Formula; System; Functional; Remark; Result
amorphous InGaZnO_x (In/Ga/Zn molar ratio 1/4/1); O atom (bonded to 1 In and 2 Ga at 1.84 to 2.28 Å), defect-free, quenched sample 4; DFT-r2SCAN; "such values missed their lab check; a learned potential made the glass"; "¹⁷O QCC (C_Q) 5.16 MHz; quadrupole asymmetry parameter η 0.67"
amorphous Ga-Zn oxide (Ga:Zn = 5:1); "O atom (bonded to 2 Ga and 1 Zn; 2.49 Å from the defect) at interstitial H (charge -1; as a hydroxyl; nearest metals Ga at 2.4 Å, Ga at 2.5 Å, Ga at 2.9 Å, Ga at 3.0 Å and Ga at 3.2 Å)"; DFT-r2SCAN; "such values missed their lab check; a learned potential made the glass; metals trap two of the electrons; includes a lasting rearrangement of the glass"; "¹⁷O QCC (C_Q) 4.53 MHz; quadrupole asymmetry parameter η 0.77"
amorphous Ga-Zn oxide (Ga:Zn = 1:5); "O atom (bonded to 1 Ga and 2 Zn; 3.18 Å from the defect) at an O vacancy holding one H (charge -1; as H on metal; the missing O was bonded to 5 Zn; nearest metals Zn at 2.0 Å, Zn at 2.0 Å, Zn at 2.2 Å, Zn at 2.4 Å and Zn at 2.5 Å)"; HSE06 on r2SCAN geometries; "such values missed their lab check; a learned potential made the glass; it may ionize in a larger cell; metals trap two of the electrons, and in HSE06 such forms are almost never as stable as charge +1"; ¹⁷O QCC (C_Q) 4.74 MHz
amorphous In-Ga oxide (In:Ga = 1:5); O atom (bonded to 3 Ga at 1.85 to 1.99 Å), defect-free, quenched sample 7; HSE06 on r2SCAN geometries; "such values missed their lab check; a learned potential made the glass"; ¹⁷O QCC (C_Q) 6.63 MHz
amorphous indium zinc oxide with an atomic In:Zn ratio of 5:1; "O atom (bonded to 3 In and 1 Zn; 2.59 Å from the defect) at an O vacancy (charge 0; the missing O was bonded to 2 In and 1 Zn; nearest metals Zn at 1.7 Å, In at 2.1 Å, In at 2.5 Å, Zn at 2.7 Å and In at 3.0 Å)"; DFT-r2SCAN; "such values missed their lab check; a learned potential made the glass; it may ionize in a larger cell"; "¹⁷O QCC (C_Q) -1.42 MHz; quadrupole asymmetry parameter η 0.26"
amorphous InGaZnO_x (In/Ga/Zn molar ratio 2/3/1); O atom (bonded to 1 In, 1 Ga and 1 Zn at 1.86 to 2.11 Å), defect-free, quenched sample 7; DFT-r2SCAN; "such values missed their lab check; a learned potential made the glass"; "¹⁷O QCC (C_Q) 5.27 MHz; quadrupole asymmetry parameter η 0.77"
amorphous In-Ga-Zn oxide (In:Ga:Zn = 3:2:1); "O atom (bonded to 4 In; 3.43 Å from the defect) at an O vacancy (charge 0; the missing O was bonded to 1 In, 1 Ga and 1 Zn; nearest metals In at 1.8 Å, Ga at 2.5 Å, Zn at 2.6 Å, Zn at 2.7 Å and In at 3.3 Å)"; LAK on r2SCAN geometries; "such values missed their lab check; a learned potential made the glass; it may ionize in a larger cell"; ¹⁷O QCC (C_Q) -1.49 MHz
amorphous gallium zinc oxide with an atomic Ga:Zn ratio of 1:1; "O atom (bonded to 2 Ga; 1.59 Å from the defect) at interstitial H (charge -1; as a hydroxyl; nearest metals Zn at 2.5 Å, Ga at 2.5 Å, Zn at 2.5 Å, Ga at 2.6 Å and Ga at 3.0 Å)"; DFT-r2SCAN; "such values missed their lab check; a learned potential made the glass; metals trap two of the electrons; includes a lasting rearrangement of the glass"; "¹⁷O QCC (C_Q) -5.30 MHz; quadrupole asymmetry parameter η 0.88"
amorphous indium gallium oxide with an atomic In:Ga ratio of 1:2; "O atom (bonded to 2 In and 1 Ga; 3.77 Å from the defect) at interstitial H (charge -1; as a hydroxyl; nearest metals In at 2.5 Å, In at 2.5 Å, In at 2.5 Å, Ga at 2.9 Å and Ga at 3.1 Å)"; LAK on r2SCAN geometries; "such values missed their lab check; a learned potential made the glass; metals trap two of the electrons, and in HSE06 such forms are almost never as stable as charge +1; includes a lasting rearrangement of the glass"; ¹⁷O QCC (C_Q) 4.52 MHz
amorphous gallium zinc oxide with an atomic Ga:Zn ratio of 1:2; O atom (bonded to 1 Ga and 3 Zn at 1.92 to 2.09 Å), defect-free, quenched sample 3; DFT-r2SCAN; "such values missed their lab check; a learned potential made the glass"; "¹⁷O QCC (C_Q) -3.68 MHz; quadrupole asymmetry parameter η 0.24"
Ga2O3 (amorphous); "O atom (bonded to 4 Ga; to 3 Ga without the defect; 2.11 Å from the defect) at an O vacancy holding one H (charge -1; as H on metal; the missing O was bonded to 3 Ga; nearest metals Ga at 1.7 Å, Ga at 1.7 Å, Ga at 2.0 Å, Ga at 3.3 Å and Ga at 3.3 Å)"; LAK on r2SCAN geometries; "such values missed their lab check; a learned potential made the glass; metals trap two of the electrons"; ¹⁷O QCC (C_Q) 3.21 MHz
amorphous InGaZnO_x (In/Ga/Zn molar ratio 4/1/1); "O atom (bonded to 4 In; 3.80 Å from the defect) at an O vacancy holding one H (charge -1; as H on metal; the missing O was bonded to 4 In; nearest metals In at 1.9 Å, In at 1.9 Å, In at 2.2 Å, In at 2.7 Å and In at 3.9 Å)"; DFT-r2SCAN; "such values missed their lab check; a learned potential made the glass; it may ionize in a larger cell; metals trap two of the electrons, and in HSE06 such forms are almost never as stable as charge +1"; "¹⁷O QCC (C_Q) 1.84 MHz; quadrupole asymmetry parameter η 0.68"
amorphous InGaZnO4 (cooled at 270 K/ps); "O atom (bonded to 2 In, 1 Ga and 1 Zn; 3.07 Å from the defect) at an O vacancy (charge +2; the missing O was bonded to 1 In and 2 Ga; nearest metals Ga at 2.0 Å, In at 2.1 Å, In at 2.8 Å, Ga at 3.0 Å and Ga at 3.1 Å)"; DFT-r2SCAN; "such values missed their lab check; a learned potential made the glass"; "¹⁷O QCC (C_Q) 4.08 MHz; quadrupole asymmetry parameter η 0.33"
amorphous indium gallium oxide with an atomic In:Ga ratio of 3:1; "O atom (bonded to 3 In and 1 Ga; 2.46 Å from the defect) at an O vacancy (charge 0; the missing O was bonded to 2 In and 2 Ga; nearest metals Ga at 1.5 Å, Ga at 1.7 Å, In at 2.5 Å, In at 2.7 Å and In at 3.6 Å)"; LAK on r2SCAN geometries; "such values missed their lab check; a learned potential made the glass"; ¹⁷O QCC (C_Q) -2.02 MHz
amorphous In-Ga-Zn oxide (In:Ga:Zn = 3:1:1); "O atom (bonded to 3 In; 3.91 Å from the defect) at an O vacancy holding one H (charge -1; as H on metal; the missing O was bonded to 2 In and 2 Zn; nearest metals Zn at 1.7 Å, In at 2.2 Å, Zn at 2.3 Å, In at 2.6 Å and Zn at 3.7 Å)"; DFT-r2SCAN; "such values missed their lab check; a learned potential made the glass; it may ionize in a larger cell; metals trap two of the electrons, and in HSE06 such forms are almost never as stable as charge +1"; "¹⁷O QCC (C_Q) 4.31 MHz; quadrupole asymmetry parameter η 0.48"
amorphous indium zinc oxide with an atomic In:Zn ratio of 1:1; "O atom (bonded to 2 In and 2 Zn; 3.18 Å from the defect) at interstitial H (charge -1; as H on metal; nearest metals Zn at 1.6 Å, Zn at 1.7 Å, In at 3.3 Å, Zn at 3.5 Å and In at 3.6 Å)"; DFT-r2SCAN; "such values missed their lab check; a learned potential made the glass; usually not the lowest form at this charge"; "¹⁷O QCC (C_Q) 1.32 MHz; quadrupole asymmetry parameter η 0.83"